Q: What does r²SCAN give for an O atom (bonded to 2 Ga and 1 Zn; 3.10 Å from the defect) at an O vacancy (charge 0; the missing O was bonded to 3 Ga; nearest metals Ga at 1.5 Å, Ga at 1.6 Å, Ga at 2.6 Å, Ga at 3.5 Å and Zn at 3.5 Å) in amorphous InGaZnO_x (In/Ga/Zn molar ratio 1/4/1) (remark: such values missed their lab check; a learned potential made the glass)?
A: The ¹⁷O quadrupole coupling C_Q (eQV_zz/h) is 4.35 MHz and the asymmetry parameter of the nuclear quadrupole interaction is 0.71.

Task: estimate the HSE06 on r2SCAN geometries result for an O atom (bonded to 4 In; to 3 In without the defect; 2.40 Å from the defect) at interstitial H (charge -1; as H on metal; nearest metals In at 1.8 Å, In at 2.0 Å, In at 2.1 Å, Ga at 3.2 Å and In at 3.5 Å) in amorphous In-Ga-O with In:Ga = 2:1 (remark: such values missed their lab check; a learned potential made the glass; usually not the lowest form at this charge).
Answer: ¹⁷O quadrupole coupling C_Q (eQV_zz/h) 2.10 MHz

Task: estimate the r²SCAN result for an O atom (neighbours Ga at 1.82 Å (which has 4 O), Zn at 1.93 Å (4 O), Zn at 2.10 Å (5 O); 2.74 Å from the defect) at interstitial H (charge -1; as H on metal; nearest metals Zn at 1.6 Å, Zn at 1.7 Å, Zn at 2.9 Å, Zn at 3.1 Å and Ga at 3.2 Å) in amorphous Ga-Zn oxide (Ga:Zn = 1:2) (remark: such values missed their lab check; a learned potential made the glass; usually not the lowest form at this charge).
Answer: ¹⁷O quadrupole coupling C_Q (eQV_zz/h) 4.77 MHz and asymmetry parameter of the nuclear quadrupole interaction 0.37

Task: estimate the LAK on r2SCAN geometries result for an O atom (bonded to 3 In and 1 Ga; 2.52 Å from the defect) at interstitial H (charge -1; as a hydroxyl; nearest metals Zn at 2.3 Å, In at 2.6 Å, In at 2.6 Å, Zn at 2.9 Å and In at 3.0 Å) in amorphous InGaZnO_x (In/Ga/Zn molar ratio 4/1/1) (remark: such values missed their lab check; a learned potential made the glass; it may ionize in a larger cell; metals trap two of the electrons, and in HSE06 such forms are almost never as stable as charge +1; the sign means little, as η is near 1).
Answer: ¹⁷O quadrupole coupling C_Q (eQV_zz/h) -2.70 MHz

Q: What does LAK on r2SCAN geometries give for an O atom (bonded to 3 In and 1 Ga; 3.96 Å from the defect) at interstitial H (charge +1; as a hydroxyl; nearest metals Zn at 2.3 Å, Ga at 2.4 Å, In at 2.6 Å, Ga at 3.0 Å and In at 3.0 Å) in amorphous InGaZnO_x (In/Ga/Zn molar ratio 3/2/1) (remark: such values missed their lab check; a learned potential made the glass)?
A: The ¹⁷O quadrupole coupling C_Q (eQV_zz/h) is 2.47 MHz.

Q: What does r²SCAN give for an O atom (bonded to 2 In and 1 Ga; 2.84 Å from the defect) at an O vacancy (charge +2; the missing O was bonded to 2 In and 1 Ga; nearest metals In at 1.9 Å, In at 2.3 Å, Ga at 2.6 Å, Ga at 3.1 Å and In at 3.2 Å) in amorphous In-Ga-O with In:Ga = 1:1 (remark: such values missed their lab check; a learned potential made the glass)?
A: The ¹⁷O quadrupole coupling C_Q (eQV_zz/h) is 4.13 MHz and the asymmetry parameter of the nuclear quadrupole interaction is 0.23.

Q: What does LAK on r2SCAN geometries give for an O atom (bonded to 3 Ga; 3.02 Å from the defect) at an O vacancy (charge +2; the missing O was bonded to 4 Ga; nearest metals Ga at 2.0 Å, Ga at 2.1 Å, Ga at 2.3 Å, Ga at 2.4 Å and Ga at 3.6 Å) in amorphous Ga-Zn-O with Ga:Zn = 5:1 (remark: such values missed their lab check; a learned potential made the glass)?
A: The ¹⁷O quadrupole coupling C_Q (eQV_zz/h) is 5.38 MHz.

Task: estimate the r²SCAN result for an O atom (bonded to 4 In; 3.49 Å from the defect) at an O vacancy (charge 0; the missing O was bonded to 1 In and 2 Zn; nearest metals Zn at 1.6 Å, Zn at 1.6 Å, In at 1.8 Å, In at 3.1 Å and In at 3.6 Å) in amorphous In-Zn-O with In:Zn = 5:1 (remark: such values missed their lab check; a learned potential made the glass).
Answer: ¹⁷O quadrupole coupling C_Q (eQV_zz/h) 2.93 MHz and asymmetry parameter of the nuclear quadrupole interaction 0.69

Task: estimate the LAK on r2SCAN geometries result for an O atom (bonded to 3 Ga; 3.98 Å from the defect) at interstitial H (charge -1; as a hydroxyl; nearest metals Ga at 2.5 Å, Ga at 2.5 Å, Ga at 2.6 Å, Ga at 2.6 Å and Ga at 3.0 Å) in amorphous In-Ga-O with In:Ga = 1:5 (remark: such values missed their lab check; a learned potential made the glass; metals trap two of the electrons, and in HSE06 such forms are almost never as stable as charge +1).
Answer: ¹⁷O quadrupole coupling C_Q (eQV_zz/h) 3.94 MHz

Task: estimate the LAK on r2SCAN geometries result for an O atom (bonded to 2 In and 2 Zn; 3.37 Å from the defect) at an O vacancy (charge +2; the missing O was bonded to 2 In and 1 Zn; nearest metals Zn at 2.1 Å, In at 2.4 Å, In at 2.8 Å, Zn at 3.1 Å and Zn at 3.1 Å) in amorphous InGaZnO_x (In/Ga/Zn molar ratio 2/1/3) (remark: such values missed their lab check; a learned potential made the glass; includes a lasting rearrangement of the glass).
Answer: ¹⁷O quadrupole coupling C_Q (eQV_zz/h) -2.63 MHz

Q: What does r2SCAN with semicore states give for an O atom (bonded to 1 Ga and 2 Zn at 1.83 to 1.95 Å) in amorphous Ga-Zn oxide (Ga:Zn = 1:1) (defect-free, quenched sample 3) (remark: such values missed their lab check; a learned potential made the glass)?
A: The ¹⁷O quadrupole coupling C_Q (eQV_zz/h) is 5.85 MHz.

Q: What does LAK on r2SCAN geometries give for an O atom (bonded to 2 Ga and 1 Zn; 3.98 Å from the defect) at interstitial H (charge +1; as a hydroxyl; nearest metals Ga at 2.4 Å, Zn at 2.6 Å, Ga at 2.7 Å, Ga at 3.3 Å and In at 3.4 Å) in amorphous InGaZnO_x (In/Ga/Zn molar ratio 1/2/1) (remark: such values missed their lab check; a learned potential made the glass)?
A: The ¹⁷O quadrupole coupling C_Q (eQV_zz/h) is 4.87 MHz.

Task: estimate the r²SCAN result for an O atom (bonded to 1 In, 1 Ga and 1 Zn; to 1 In, 1 Ga and 2 Zn without the defect; 3.64 Å from the defect) at interstitial H (charge -1; as a hydroxyl; nearest metals Zn at 2.6 Å, Zn at 2.7 Å, In at 2.7 Å, Ga at 3.0 Å and Zn at 3.2 Å) in amorphous InGaZnO_x (In/Ga/Zn molar ratio 2/1/2) (remark: such values missed their lab check; a learned potential made the glass; it may ionize in a larger cell; metals trap two of the electrons, and in HSE06 such forms are almost never as stable as charge +1; includes a lasting rearrangement of the glass).
Answer: ¹⁷O quadrupole coupling C_Q (eQV_zz/h) 4.98 MHz and asymmetry parameter of the nuclear quadrupole interaction 0.75

Task: estimate the HSE06 on r2SCAN geometries result for an O atom (bonded to 3 In; 3.89 Å from the defect) at an O vacancy with one H 3.1 Å away (charge -1; as H on metal; the missing O was bonded to 1 Ga and 2 Zn; the metals nearest to the vacant site are Zn at 1.6 Å, Ga at 1.6 Å, Zn at 2.2 Å, Zn at 2.6 Å and In at 3.3 Å) in amorphous InGaZnO_x (In/Ga/Zn molar ratio 2/1/1) (remark: such values missed their lab check; a learned potential made the glass; the structure isn't a minimum in HSE06; it may ionize in a larger cell; metals trap two of the electrons, and in HSE06 such forms are almost never as stable as charge +1).
Answer: ¹⁷O quadrupole coupling C_Q (eQV_zz/h) 5.70 MHz

Q: What does LAK on r2SCAN geometries give for an O atom (bonded to 3 In; to 4 In without the defect; 3.49 Å from the defect) at interstitial H (charge -1; as a hydroxyl; nearest metals In at 2.5 Å, In at 2.6 Å, In at 2.8 Å, In at 2.9 Å and In at 3.3 Å) in a-In2O3 (remark: such values missed their lab check; a learned potential made the glass; it may ionize in a larger cell; metals trap two of the electrons, and in HSE06 such forms are almost never as stable as charge +1)?
A: The ¹⁷O quadrupole coupling C_Q (eQV_zz/h) is 4.32 MHz.

Q: What does r²SCAN give for an O atom (bonded to 1 In and 3 Zn; 3.32 Å from the defect) at an O vacancy with one H 4.8 Å away (charge -1; as H on metal; the missing O was bonded to 1 In and 2 Zn; the metals nearest to the vacant site are In at 1.4 Å, Zn at 2.0 Å, Zn at 2.5 Å, Zn at 3.1 Å and Zn at 3.3 Å) in amorphous InGaZnO_x (In/Ga/Zn molar ratio 1/1/2) (remark: such values missed their lab check; a learned potential made the glass; metals trap two of the electrons, and in HSE06 such forms are almost never as stable as charge +1; the sign means little, as η is near 1)?
A: The ¹⁷O quadrupole coupling C_Q (eQV_zz/h) is 2.40 MHz and the asymmetry parameter of the nuclear quadrupole interaction is 0.94.